Calculated properties

With rev-vdW-DF2, we obtain for the band of the twist of CH2 bonded to C and Si (mixed with the rock of CH3 bonded to C; one mode per cell) at the reacting site after the step N-H* + Si(nPr)(OMe)3 → N-Si(nPr)(OMe)2* + MeOH on β-Si3N4(0001) surface terminated with 6.0 NH2 and 6.0 NH per nm² (cell area 1.5 nm²) (remark: such values missed their lab check in r2SCAN+rVV10; the product may have lower forms) a harmonic frequency of 986 1/cm. Calculations on Si on As's site next to Sn on Ga's site in zinc-blende GaAs (F-43m) (charge 0, C3v symmetry, local vibrational mode: the highest of 2, 2-fold degenerate) with PBEsol at r²SCAN's lattice yield a harmonic mode frequency ω (64-site supercell, Brillouin zone sampled at one point) of 390 1/cm.